DFT results

Calculations on an O atom (bonded to 1 In and 3 Zn at 1.96 to 2.30 Å) in amorphous In-Zn oxide (In:Zn = 1:2) (defect-free, quenched sample 2) with LAK on r²SCAN geometries (remark: such values missed their lab check; a learned potential made the glass) yield a ¹⁷O quadrupolar coupling constant C_Q of 4.48 MHz. Calculations on a free-standing 1.3 nm thick (0001) film of TaN (space group P-6m2) (atomic layers: 9, termination: Ta on both faces) with PBEsol + non-self-consistent spin-orbit coupling on rescaled r²SCAN geometries (remark: functionals differ widely on its moments) yield a DOS at E_F of 0.331 states/(eV atom). Calculations on N in an interstitial position adjacent to a P-on-C substitution (N_{i}–P_{C}) in 4H-SiC (4H polytype, charge 0, C1 symmetry, local vibrational mode: the 2nd highest of 2 found about its light atoms) with DFT-r2SCAN (remark: may lie within the host's longitudinal optical band) yield a vibrational frequency in the harmonic approximation of 980 1/cm, a harmonic frequency ω with nitrogen-15 substituted for the defect's nitrogen-14 atom of 974 1/cm and a harmonic frequency with ¹³C replacing one ¹²C atom 1.43 Å from the defect's N of 969 1/cm. With rev-vdW-DF2, we obtain for chd adsorbed on Si-terminated Mo5Si3(110) (chd: 1,3-cyclohexadiene) (remark: this method missed its lab check on binding energies) a harmonic free energy of adsorption at 10 Pa and 200 °C of -0.41 eV, a harmonic free energy of adsorption at 10 Pa and 300 °C of -0.12 eV and a harmonic free energy of adsorption at 10 Pa and 400 °C of 0.17 eV. With ωB97M-V without VV10//ωB97X-D3(BJ), we obtain for gaseous MoMeF (name: fluoro(methyl)molybdenum) a dipole moment of 2.62 D. Calculations on AlH2(CH3CH(CH3)O) adsorbed on Al-terminated γ-TiAl(110) with RPBE//rev-vdW-DF2 (remark: the same calculation in rev-vdW-DF2 missed its lab check on binding energies; some starts fell apart, so it may be short-lived) yield a harmonic free energy of adsorption at 10 Pa and 200 °C of -0.18 eV, a harmonic free energy of adsorption at 10 Pa and 300 °C of 0.10 eV and a harmonic free energy of adsorption at 10 Pa and 400 °C of 0.39 eV. With PBEsol ΔSCF on r²SCAN geometries, we obtain for an Au-on-Ga substitution (AuGa) in InGaZnO4 (space group P2/m) (Ga and Zn ordered in rows, charge 0, atom: Zn with 5 O at 1.91 to 2.42 Å, 3.7 Å from the defect) (remark: such values missed their lab check, which had only other elements) a Zn 2p core-level shift relative to the perfect crystal of -0.26 eV. Calculations on aqueous-phase [Si(C4H4O6)(OH)3]− (trigonal bipyramidal, singlet, ligand bound by 1 alcohol O and 1 carboxyl O, protonated at alcohol O and carboxyl O; ligand, in any protonation state: L-tartrate) with B3LYP-D4/C-PCM with no outer waters yield an O–H distance for the bond involving the most positive hydrogen atom of 0.981 Å, a zero-point energy correction of 361.3 kJ mol⁻¹ and a CN(Si) of 5. Calculations on the reaction Cl* + H* → HCl(g) (recombinative desorption) at neighbouring atoms of two dimers in one row (Ge-Cl and Ge-H) on otherwise adsorbate-free Si(001)-(2×1) capped by one monolayer of Ge (in-plane supercell area 2.36 nm²) with transition-state theory on RPBE//r²SCAN+rVV10 (remark: r2SCAN+rVV10 missed its lab check on barriers; the products lie above the transition state) yield a log10 of the rate constant in s⁻¹ at 400 °C of 4.7, a log10 of the rate constant in s⁻¹ at 600 °C of 6.6, a log10 of the rate constant in s⁻¹ at 800 °C of 7.8 and a log10 of the rate constant in s⁻¹ at 1000 °C of 8.6. Calculations on Bi on N's site at the inversion domain boundary of the type IDB* on (10-10) in AlN (space group P63mc) (charge 0) with DFT-r2SCAN (remark: not checked against measurements) yield a ΔE_seg (site adjacent to the fault plane, nearest position, negative = segregation favored) of 0.186 eV and a ΔE_seg (most favorable site near the fault, negative = segregation favored) of -0.065 eV. Calculations on a Cl atom (bonded to Si, and to Si of the surface; Cl-Si 2.28 Å, Cl-surface Si 2.28 Å) of intact adsorbed SiCl4 on adsorbate-free β-Si3N4(0001) (surface coverage 0.67 nm⁻²) with HSE06 ΔSCF on r²SCAN+rVV10 geometries (remark: its lab check passed, but had no case like this; the surface is metastable, as it has a lower form; at best metastable, as a reacted form is lower) yield a Cl 2p3/2 core-level binding energy (CLBE, from the surface's pre-adsorption vacuum level, aligned to one measured peak) of 206.13 eV. Calculations on a Ga atom (bonded to 4 O at 1.82 to 1.85 Å) in amorphous In-Ga-Zn oxide (In:Ga:Zn = 4:2:3) (defect-free, quenched sample 1) with HSE06 on r²SCAN geometries (remark: such values missed their lab check; a learned potential made the glass) yield a C_Q(⁷¹Ga) of -7.8 MHz. With r²SCAN+rVV10 on rescaled rev-vdW-DF2 geometries, we obtain for a single Ir-for-Ni substitution 1.7 Å under the mixed Ni–Si termination of NiSi(111) (unit cell with b < a < c) (remark: the same calculation in rev-vdW-DF2 missed its lab check on pure metals) an Ir-on-Ni substitutional formation energy E_form with chemical potentials from the elemental solids (Ni ferromagnetic) of -0.56 eV and an impurity segregation energy, E(this site) − E(same site type 4.0 Å deep) of -0.13 eV. Calculations on C on O's site in monoclinic HfO2 (space group P21/c) (charge +3, spin 1/2, on the O site with 3 Hf at a mean 2.08 Å, about C1 symmetry, nucleus: Hf with 6 O at 2.06 to 2.19 Å and 1 C at 2.31 Å, 2.31 Å from the atom with the most spin) with DFT-HSE06 (remark: the isotropic part lacks core polarization) yield a ¹⁷⁷Hf isotropic hyperfine parameter a_iso of 18.1 MHz and a ¹⁷⁷Hf dipolar HFC A_dip (A∥ = A_iso + 2A_dip) of 11.1 MHz. With B2GP-PLYP-D3(BJ)//ωB97X-D3(BJ), we obtain for the gas-phase dissociative electron attachment e⁻ + Zr(NMe2)2 → Zr(NMe2) + NMe2⁻ (remark: not checked against measurements; a ground state's spin is unsure) a thermochemical onset at 0 K of 3.40 eV. With harmonic transition-state theory on optB88-vdW//rev-vdW-DF2, we obtain for CH3CH(CH3)NC(CH3)NC(CH2)CH3* → CH3CH(CH3)NC(CH3)NC(CH2)CH2* + H* on Cu(111) (remark: the same calculation in rev-vdW-DF2 missed its lab check on barriers) a decadic logarithm of the forward rate coefficient in s⁻¹ at 200 °C of 2.7, a decadic logarithm of the forward rate coefficient in s⁻¹ at 300 °C of 4.5, a decadic logarithm of the forward rate coefficient in s⁻¹ at 400 °C of 5.7 and a 300 °C reverse rate constant per site at unit coverages, log10(k/s⁻¹) of 7.4. With r²SCAN+rVV10, we obtain for Pt on Mo's site in free-standing monolayer 2H-MoSe2 (remark: not checked against measurements) an energy to form the neutral defect, taking Pt(fcc) and Mo(bcc) as reference states of 3.89 eV. With r²SCAN+rVV10, we obtain for the 8-formula-unit anatase TiO2 cell containing 1 substitutional In_Ti and 1 interstitial H_i (stress-free Cm phase, most stable arrangement tested, ideal anatase frame with a ≤ b) (remark: not checked against measurements; includes local shifts around the defects) a mean Ti polar displacement ⟨u_a⟩ of 0.020 Å, a polar displacement parallel to b averaged over titanium sites of 0.000 Å, an average polar displacement of Ti along c of 0.010 Å and an ionic polarization calculated from formal charges of 1.1 μC/cm2. With LAK + Boltzmann transport with a constant mean free path, we obtain for YIrSi3 (space group I4mm) (at the r2SCAN equilibrium geometry) (remark: not checked against measurements) a Δρ_⊥/ρ_0 (orbital, averaged over three axes, Bλ = 100 T·nm) of 0.86 %, a Δρ_⊥/ρ_0 (orbital, averaged over three axes, Bλ = 1000 T·nm) of 29 %, an orbital Δρ/ρ (B ∥ I, three-axis average, Bℓ = 100 T nm) of 0.29 % and an orbital Δρ/ρ (B ∥ I, three-axis average, Bℓ = 1000 T nm) of 9.4 %. Calculations on the reaction CH2CHCHCH2* → CH2CHCCH2* + H* on Mo(110) with rev-vdW-DF2 (remark: not checked against measurements) yield a reaction energy relative to isolated adsorbed species, without coadsorbate interactions of -0.56 eV. Calculations on a vacancy of O next to a vacancy of O in cubic Y2O3 (space group Ia-3) (charge +1, spin 1/2, about C2 symmetry, nucleus: Y with 5 O at 2.22 to 2.32 Å, 4.19 Å from the atom with the most spin, mean of 2 alike) with r²SCAN on HSE06 geometries yield a local spin population from Voronoi analysis of 0.114 electrons. With r²SCAN + T-matrix and Boltzmann transport, we obtain for a Na-on-Zn substitution (NaZn) in ZnO (charge state -1, free-carrier scattering neglected, defect concentration 1 × 10²⁰ cm⁻³, T = 300 K, RTA) (remark: this method missed its lab check on dopants that give free carriers; the defect's scattering is probably a little low) a frequency at which the cumulative κ_L reaches 50% of its total of 2.1 THz and a MFP below which phonons contribute 50% of the lattice thermal conductivity of 110 nm. With r²SCAN+rVV10 + harmonic transition-state theory on rescaled rev-vdW-DF2 geometries and vibrations, we obtain for O out-diffusion at the Si-terminated C54-TiSi2(111) surface (axes a < b < c, the most weakly bound atom of an adsorbed layer of 4.4 O atoms/nm² (3 per cell), with the others left on the surface, from its most stable site up to 2.15 Å deep to that on the surface) (remark: not checked against measurements; the clean surface is partly reconstructed; metastable, as a structure with a displaced host atom lies lower) a lg(k/s⁻¹) at 200 °C of 11.1, a lg(k/s⁻¹) at 300 °C of 11.4 and a lg(k/s⁻¹) at 400 °C of 11.7. With PBEsol ΔSCF on HSE06 geometries, we obtain for an O atom (bonded to 2 Si at 1.60 to 1.72 Å with an angle of 129°; 2.3 Å from the defect's centre; 1.0 Å into the amorphous SiO2 from the interface) at interstitial H (charge -1; 0.5 Å into the amorphous SiO2 from the interface) in a stack of Si(111)–SiO2 interface (remark: atoms' shifts narrowly missed their lab check; one small model of the interface) an E_B − ⟨E_B⟩ for O 1s (average taken inside the amorphous SiO2 without the defect) of -1.99 eV, an initial-state component of the O 1s binding-energy shift, referenced to the average peak position inside the pristine a-SiO2 of -0.78 eV and a core-hole screening part of the oxygen 1s XPS peak shift from the mean position inside the defect-free amorphous SiO2 layer of -1.21 eV. Calculations on polar orthorhombic (Pca21) HfO2 with Al on 12.5% of the cation sites and F on 6.25% of the anion sites (stress-free, one quasi-random Hf28Al4O60F4 cell) with DFT-r2SCAN (remark: a more distorted form of the stress-free polar phase is lower) yield a ⟨ε^S⟩, static relative permittivity of 22.5, a static dielectric tensor component ε_11 at fixed strain, with 1 along the long axis a of 18.2, a static dielectric constant along b at fixed strain of 22.4 and an ε_cc(0) at fixed strain, c being the polar axis of 27.0. With DFT-r2SCAN, we obtain for layered hexagonal (held flat) GaN with Sc on 50% of the cation sites (stress-free, one quasi-random Ga24Sc24N48 cell) (remark: not checked against measurements) a relative energy with respect to the wurtzite phase of 90.6 meV per formula unit. With r²SCAN ΔSCF on r²SCAN+rVV10 geometries, we obtain for a Cl atom (in Cl3Si; bonded to Si, and to Zr of the surface; one of 2 alike) of reacted SiCl4 (split into Cl3Si (on O and Zr) and Cl (on Zr)) on bare, unpassivated (-111) surface of the monoclinic polymorph of ZrO2 (surface coverage 0.75 nm⁻²) (remark: not checked against measurements; other products may be lower) a Cl 2p3/2 core-level shift (CLS) from the line of Cl bound to Si in gas-phase SiCl4 of -1.12 eV, a Cl 2p3/2 BE shift, initial-state part (reference: Cl bonded to Si in gas-phase SiCl4) of 0.20 eV and a final-state relaxation contribution to the Cl 2p3/2 chemical shift from chlorine bonded to silicon in the free SiCl4 molecule of -1.32 eV. Calculations on Cu in an interstitial position (Cu_{i}) in alpha-Al2O3 (N_defect = 1e20 cm^-3, charge state +1, free-carrier scattering omitted) with PBEsol (partly with r²SCAN force constants) + T-matrix and Boltzmann transport (remark: the same calculation in r2SCAN missed its lab check on dopants that give free carriers; the defect's scattering is probably a little low; rough, as an atom is too loosely held to be harmonic) yield an average phonon-defect relaxation rate 1/τ at 2 THz, force-constant change only of 15 ns⁻¹, an average phonon-defect relaxation rate 1/τ at 3 THz, force-constant change only of 10 ns⁻¹, an average phonon-defect relaxation rate 1/τ at 4 THz, force-constant change only of 24 ns⁻¹, an average phonon-defect relaxation rate 1/τ at 6 THz, force-constant change only of 81 ns⁻¹, an average phonon-defect relaxation rate 1/τ at 8 THz, force-constant change only of 130 ns⁻¹ and an average phonon-defect relaxation rate 1/τ at 12 THz, force-constant change only of 160 ns⁻¹. With r²SCAN+rVV10, we obtain for a surface O atom (bonded to Si, and to Ti of the adsorbate; 0.1 Å below the adsorbate-free surface's top heavy atom) beside reacted Ti(NEtMe)4 (turned into C12H33N4Ti (with H from the slab, on O)) on SiO2(101) (α-cristobalite, single SiOH: 4.9 nm⁻²) (surface coverage 0.61 nm⁻²) (remark: other products may be lower) a d(O–Si) of 1.59 Å and an interatomic distance of the O-Ti bond (substrate to adsorbate) of 1.99 Å. Calculations on a Ru-on-Mo substitution (RuMo) in Mo2N (space group I41/amd) with optB86b-vdW on r²SCAN geometries (remark: not checked against measurements; the host's order may not be its lowest; the perfect host can distort, which makes this less sure; may not be converged with the cell's size) yield a Ru impurity formation energy, referenced to bulk Ru and bulk Mo of 0.72 eV. With DD-PBE0 on r²SCAN geometries, we obtain for an extra Zn atom in organosilicate glass (SiCOH) with one methyl group to three Si (charge +2, Fermi level at mid-gap, mean over cells' lowest sites) (remark: not checked against measurements; the glass is a bond-switching model) an incorporation energy relative to an isolated Zn atom of 0.90 eV. Calculations on the gas-phase dissociative electron attachment e⁻ + GeFBr → GeF + Br⁻ with CCSD(T)//ωB97X-D3(BJ) (remark: not checked against measurements) yield a thermochemical onset at 0 K of 0.30 eV.